{"compound": "Zn₂IrNi", "space_group": "#123", "method": "DFT-r2SCAN", "phonon energy ħω below which 50% of the resistivity ρ(77 K) arises [meV]": 11}
{"compound": "Sn₃Ca", "space_group": "#221", "method": "PBEsol+SOC", "phonon energy ħω below which 50% of the resistivity ρ(77 K) arises [meV]": 9.4}
{"compound": "A15 W3Si", "space_group": "Pm-3n", "method": "PBEsol+SOC", "phonon energy ħω below which 50% of the resistivity ρ(77 K) arises [meV]": 16}
{"compound": "Zn₂AgRhBa₄", "space_group": "#187", "method": "DFT-r2SCAN", "phonon energy ħω below which 50% of the resistivity ρ(77 K) arises [meV]": 7.1}
{"compound": "InPdTm", "space_group": "#189", "method": "DFT-r2SCAN", "phonon energy ħω below which 50% of the resistivity ρ(77 K) arises [meV]": 8.9}
{"compound": "hcp zinc", "method": "DFT-r2SCAN", "phonon energy ħω below which 50% of the resistivity ρ(77 K) arises [meV]": 7.8}
{"compound": "In₂Ti₂N", "space_group": "#166", "method": "DFT-r2SCAN", "phonon energy ħω below which 50% of the resistivity ρ(77 K) arises [meV]": 16}
{"compound": "PtSrSi", "space_group": "#198", "method": "PBEsol+SOC", "phonon energy ħω below which 50% of the resistivity ρ(77 K) arises [meV]": 9.0}
{"compound": "Al₄RuY₂Ge₂", "space_group": "#139", "method": "DFT-r2SCAN", "phonon energy ħω below which 50% of the resistivity ρ(77 K) arises [meV]": 17}
{"compound": "Ta₃ZrC₄", "space_group": "#221", "method": "DFT-r2SCAN", "phonon energy ħω below which 50% of the resistivity ρ(77 K) arises [meV]": 12}
{"compound": "MoTaC", "space_group": "#129", "method": "DFT-r2SCAN", "phonon energy ħω below which 50% of the resistivity ρ(77 K) arises [meV]": 12}
{"compound": "Ti₂HfN", "space_group": "#65", "method": "PBEsol+SOC", "phonon energy ħω below which 50% of the resistivity ρ(77 K) arises [meV]": 17}
{"compound": "BiBa₃O", "space_group": "#221", "method": "DFT-r2SCAN", "phonon energy ħω below which 50% of the resistivity ρ(77 K) arises [meV]": 7.9}
{"compound": "Al₂AgPtLa", "space_group": "#129", "method": "PBEsol+SOC", "phonon energy ħω below which 50% of the resistivity ρ(77 K) arises [meV]": 9.1}
{"compound": "ZrTe₄", "space_group": "#124", "method": "PBEsol+SOC", "phonon energy ħω below which 50% of the resistivity ρ(77 K) arises [meV]": 9.2}
{"compound": "NiZr₃N", "space_group": "#63", "method": "DFT-r2SCAN", "phonon energy ħω below which 50% of the resistivity ρ(77 K) arises [meV]": 18}
{"compound": "Pd₂ZrSi₂", "space_group": "#139", "method": "DFT-r2SCAN", "phonon energy ħω below which 50% of the resistivity ρ(77 K) arises [meV]": 11}
{"compound": "Ti₅C₄O", "space_group": "#166", "method": "DFT-r2SCAN", "phonon energy ħω below which 50% of the resistivity ρ(77 K) arises [meV]": 24}
{"compound": "TaV4W", "space_group": "F-43m", "method": "PBEsol+SOC", "phonon energy ħω below which 50% of the resistivity ρ(77 K) arises [meV]": 16}
{"compound": "Hf₄CN₃", "space_group": "#221", "method": "PBEsol+SOC", "phonon energy ħω below which 50% of the resistivity ρ(77 K) arises [meV]": 15}
{"compound": "HoB₂C₂", "space_group": "#127", "method": "DFT-r2SCAN", "phonon energy ħω below which 50% of the resistivity ρ(77 K) arises [meV]": 14}
{"compound": "rhombohedral CaC₆", "method": "DFT-r2SCAN", "phonon energy ħω below which 50% of the resistivity ρ(77 K) arises [meV]": 12}
{"compound": "InIrRuY₂", "space_group": "#44", "method": "DFT-r2SCAN", "phonon energy ħω below which 50% of the resistivity ρ(77 K) arises [meV]": 11}
{"compound": "BaIn2", "space_group": "Imma", "method": "DFT-r2SCAN", "phonon energy ħω below which 50% of the resistivity ρ(77 K) arises [meV]": 9.0}